Computed values

Tl3AgI4 in Pmmn, interstitial H | the study of a defect in DD-RSH-CAM (with r2SCAN+rVV10's lattice and size correction) | DD-RSH-CAM acceptor transition level of the defect relative to the valence band maximum: 1.95 eV | deepest defect level from the nearest band edge (DD-RSH-CAM): 1.41 eV | depth of the hydrogen interstitial donor level below the conduction band edge, from DD-RSH-CAM: 1.41 eV | ΔE_form(H_i, q = +1, E_F = E_VBM) from DD-RSH-CAM with a H2(g) reservoir: 0.26 eV
Hf9Zr12N22 in P-3m1 | r2SCAN | formation energy per atom: -1.9 eV/atom
CsBiTe2 in P6_3/mmc | r2SCAN+rVV10 | G-modulus: 15 GPa | modulus of elasticity in tension: 39 GPa
DyPaO4 in I4_1/amd | the RPA on formation and cohesion (on r2SCAN's orbitals) | E_f (RPA): -4.03 eV/atom
BeS(10-11) surface in R3m | r2SCAN | surface formation energy: 0.8 J m⁻²
ordered ZnSn0.5Ge0.5N2 in Pna2_1 | r2SCAN+rVV10 | mass per unit volume: 6.40 g/cc | cohesive energy: 4.02 eV/atom
Hg3As4O12I2 in P-1 | r2SCAN+rVV10 | formation energy per atom: -1.1 eV/atom
LiSrAlN2 in P21/c, (100) surface | r2SCAN | surface formation energy: 1.1 J m⁻²
Ta2ReCoAl2 in C2/m | r2SCAN | max. atomic moment: 1.40 μB | μ_0M_s: 0.20 T | abs((N_↑ − N_↓)/(N_↑ + N_↓)) at E_F: 25 % | FM stabilisation energy against the most favourable competing order: 10 meV per magnetic atom
Rb2BeSiTe2Se2 in C2/c | r2SCAN+rVV10 | bulk elastic modulus: 24 GPa
Ru5Os3PdPt(0001) surface in R-3m | r2SCAN | r²SCAN adsorption energy E_ads of molecularly adsorbed H2: -0.26 eV
Ba2CeCu4O8 in Cmmm | r2SCAN | formation energy per atom: -1.9 eV/atom